Formula	Case	Method	Remark	Harmonic vibrational wavenumber ν̃ [cm-1]
OH-terminated α-cristobalite SiO<sub>2</sub>(101) with 4.9 single Si-OH groups per nm²	band of the torsion of NH2 bonded to Hf (mixed with the motion of the slab's own bonds; one mode per cell) at the reacting site after the step O-HfCl3* + NH3 → O-HfCl2(NH2)* + HCl (earlier: HfCl4 binds at O-H and loses Cl as HCl), computational cell 1.6 nm² in area	r2SCAN+rVV10	such values missed their lab check in r2SCAN+rVV10; the product may have lower forms; less sure, as it couples to atoms that were held	437